Q: What does r2SCAN+rVV10 give for Cs3Sr2PaSe6 in C2/m?
A: The energy separation ΔE to the next valence band is 0.05 eV.

Q: What does r2SCAN give for Rb2K4Zn2O5 in C2/m?
A: The energy separation ΔE to the next valence band is 0.03 eV.

Task: estimate the r2SCAN+rVV10 result for Sr2BiF in Cmce.
Answer: energy separation ΔE to the next valence band 0.70 eV

Task: estimate the r2SCAN result for K2SrV4O12 in P4/nbm.
Answer: energy separation ΔE to the next valence band 0.00 eV